Simulation summary

Sc2Ni5B4 [No. 5] | r²SCAN | Drude plasma frequency: 3.13 eV | Fermi velocity vF (rms): 2.51 ×10⁵ m/s | figure of merit ρ0λ: 13.7 ×10⁻¹⁶ Ω m² | minimum plasma frequency: 1.96 eV | largest principal value of ωp: 3.98 eV | ρλ product along the best axis: 8.80 ×10⁻¹⁶ Ω m²
ScTi2In [No. 40] | r²SCAN | Drude plasma frequency: 1.87 eV | Fermi velocity vF (rms): 2.46 ×10⁵ m/s | figure of merit ρ0λ: 37.3 ×10⁻¹⁶ Ω m² | minimum plasma frequency: 1.70 eV | largest principal value of ωp: 1.96 eV | ρλ product along the best axis: 34.1 ×10⁻¹⁶ Ω m²